Calculated properties

| formula | symmetry | case | functional | remark | result |
|---|---|---|---|---|---|
| As2Be2Ca(11-20) slab | No. 164 | film thickness 9.5 Å | PET-OMat-S+D3(BJ) (machine-learned potential) | - | surface energy 1.00 J/m² |
| Cs2PdI6 | I4/mmm | (100) surface, 13.3 Å film | DFT-PBEsol | - | ionization potential 5.82 eV |
| HfS10Sn4 | No. 12 | 2D sheet, 1 monolayer | PBE+D3(BJ) | doubtful: the k-mesh, or the interpolation on it, may be too coarse | ionization potential 6.69 eV |
| MgZn5Te6 | P1 | neutral Zn vacancy (site 2 of 5), 24-atom cell | revTPSS | doubtful: the moment doesn't fit the electron count, so bands are partly filled on this k-mesh | net spin moment of the cell 0.539 μB; largest spin moment on one atom 0.079 μB |
| HfSSe | No. 12 | - | r2SCAN+D3(BJ) | - | volume 23.7 Å³ per atom |
| GaAl5N6 | Cm | neutral H interstitial, 36-atom cell, from the pure elements | DFT-PBE | - | formation energy 3.23 eV |
| Mo3S6Se2Ti | No. 8 | 2D sheet, 1 monolayer | PBE+D3(BJ) | doubtful | electron affinity 5.72 eV |
| NiPdSi(10-10) slab | No. 189 | film thickness 15.8 Å | DFT-PBEsol | - | density of states within about 0.2 eV of the Fermi level 0.296 states/eV per atom |
| pyrolusite (MnO2) | - | (100) face, film thickness 8.9 Å | PW91 | not the ground state | density of states within about 0.2 eV of the Fermi level 0.278 states/eV per atom; spin polarisation near the Fermi level 99.96 %; largest spin moment on one atom 2.859 μB |
| SnTaTe4 | No. 10 | 2D sheet, 1 monolayer | PBE+D3(BJ) | - | work function 4.97 eV |
| HfOS | P213 | (001) surface, 5.7 Å film | DFT-PBEsol | - | mean distance to the nearest neighbour 2.104 Å; distance between the film's outermost nuclei 4.309 Å |
| Co2NiRh3 | No. 155 | - | WC | - | net magnetic moment 1.05 μB per atom |
| MoNbS4 | No. 164 | neutral Mo vacancy, relative to the pure elements, supercell of 36 atoms | PBE+D3(BJ) | - | formation energy 6.33 eV |
| Ti4C3N | Pm-3m | - | DFT-PBEsol | - | density of states within about 0.4 eV of the Fermi level 0.241 states/eV per atom |
| CHfN2Ti2 | No. 156 | neutral N vacancy (next to 3 Hf and 3 Ti), (0001)-oriented, in-plane biaxial strain of +2.4%, supercell size 24 atoms | DFT-PBE | - | density of states within about 0.4 eV of the Fermi level 0.335 states/eV per atom |
| AlInSb2(11-20) slab | No. 156 | film thickness 8.9 Å | optB88-vdW | - | ionization potential 4.97 eV |